DFT results

hybrid DFT (HSE06) predicts that tetragonal ordered Cd0.8Zn0.2Se [I-4, tetragonal] has a formation enthalpy of -0.77 eV/atom.
BEEF-vdW gives Ni5Pt3Sn8 [C2/m] (remark: doubtful: it includes the strain energy of another functional's geometry) a formation enthalpy of -0.32 eV/atom.
r2SCAN+rVV10 predicts that trigonal SrPbZn2O2S2 [P3m1, trigonal] has a formation enthalpy of -1.62 eV/atom.
PET-OMat-S (machine-learned potential) gives tetragonal LaRhGa4SiGe [P4mm, tetragonal] a formation enthalpy of -0.50 eV/atom.